Calculated properties

Q: What does PBEsol give for CdLa₂O₂P₂Zn (space group P4̄m2, No. 115) (on the lattice of La2CdZnAs2O2)?
A: The bulk modulus is 62 GPa.

Task: estimate the DD-PBE0 result for ClF₄Ge₂IK₂ (space group Pm, No. 6).
Answer: theoretical direct gap Eg,dir 5.571 eV

Q: What does rVV10 give for C6Cl4BrNO (space group P21) (remark: doubtful)?
A: The effective mass of electrons is 7.01 m0.

Q: What does HSE06 give for CaMoO₈Tl₂W (space group R3m, No. 160)?
A: The calculated density is 6.201 g/cm³, the mean nearest-neighbour (NN) spacing is 1.937 Å, the a-axis lattice constant is 6.101 Å, the lattice parameter c is 21.35 Å and the average distance from the Ca site to its 6 nearest neighbors is 2.471 Å.